First-principles data

According to DFT-PBEsol, Cl randomly substituted for C in titanium monocarbide [Fm-3m, no. 225] (5.8 per 100 lattice sites, or 12% of the C sites) has a typical distance from Cl to the nearest Cl of 2.99 Å, a typical distance from Cl to the nearest C of 3.05 Å, a typical distance from Cl to the nearest Ti of 2.28 Å, a typical distance from C to the nearest C of 3.05 Å, a typical distance from C to the nearest Ti of 2.03 Å and a typical distance from Ti to the nearest Ti of 2.91 Å.
At the DFT-PBEsol level, Cl randomly substituted for Ru in ruthenium monoaluminide [Pm-3m, no. 221] (11.8 per 100 lattice sites, or 24% of the Ru sites) (remark: the lattice partly rebuilt itself on relaxing) shows a typical distance from Cl to the nearest Cl of 2.92 Å, a typical distance from Cl to the nearest Ru of 2.48 Å, a typical distance from Cl to the nearest Al of 2.36 Å, a typical distance from Ru to the nearest Ru of 2.97 Å, a typical distance from Ru to the nearest Al of 2.48 Å and a typical distance from Al to the nearest Al of 2.77 Å.